When Li4Ga2AlInO8 [C2] is calculated with AM05, the effective mass of electrons is 0.44 m_e.
We ran optB88-vdW on a freestanding sheet of aluminum chloride [C2/m] (2-layer stack) and found that its effective mass of electrons is 1.45 m_e.
We ran WC on Cd2AlCr3S8 [R-3m] and found that its effective mass of electrons is 0.30 m_e.
When a sheet of H2CdO2 [P-3m1] (1 layer) is calculated with PBE+D3(BJ), the effective mass of electrons is 0.43 m_e.
When Mg2Ge2AsP3 [C2] is calculated with GGA-PBE, the effective mass of electrons is 0.14 m_e.
When aluminum niobate [Cmc21] is calculated with GGA-PBE, the effective mass of electrons is 2.52 m_e.
When a sheet of α-GeSe [Pnma] (3 layers) is calculated with DFT-LDA, the effective mass of electrons is 0.92 m_e.
We ran GGA-PBE on SnHfTi2O8 [P3m1] (remark: doubtful) and found that its effective mass of electrons is 3.94 m_e.
We ran GGA-PBE on SiGe5N8 [I-4] and found that its effective mass of electrons is 0.26 m_e.
When KLiTaNbO6 [F-43m] is calculated with MS2 (remark: doubtful), the effective mass of electrons is 0.41 m_e.
When a freestanding sheet of Al5GaSe3S3 is calculated with r²SCAN (remark: doubtful), the effective mass of electrons is 0.54 m_e.
When OsRu3P8 [C2/m] is calculated with GGA-PBEsol, the effective mass of electrons is 0.71 m_e.
We ran GGA-PBEsol on NaLaHf2O6 [Imm2] and found that its effective mass of electrons is 1.03 m_e.
When CsRb6Na5O12 [Pmm2] is calculated with WC, the effective mass of electrons is 2.45 m_e.
We ran r2SCAN+D3(BJ) on a freestanding sheet of In4Te2SeS [Cm] (1L) and found that its effective mass of electrons is 0.22 m_e.
We ran GGA-PBE on Sr2HfTiO6 [I4/m] (remark: doubtful) and found that its effective mass of electrons is 0.84 m_e.